Calculated properties

HSE06 with 12% exact exchange gives Fe2O(PO4) [C2/c] (share: 12) a HSE06 band gap with 12% exact exchange of 0.08 eV.